1. Y₄GaSi₃ in Cm: DFT-PBEsol lowest optical phonon at the zone centre (negative if imaginary) 107.8 cm⁻¹
2. Tl₆Si₅ in R3̄c: DFT-r2SCAN lowest optical phonon at the zone centre (negative if imaginary) 22.90 cm⁻¹
3. Zr₂AgAuZn₂ in P6̄m2, at 5 GPa: HISS lowest optical phonon at the zone centre (negative if imaginary) 87.39 cm⁻¹
4. CsKSb₂SSe₃ in P1, (001) in-plane biaxial strain of -2.25%: DFT-r2SCAN lowest optical phonon at the zone centre (negative if imaginary) 28.74 cm⁻¹, mean electronic relative permittivity 5.294, long-wavelength refractive index (mean over directions) 2.301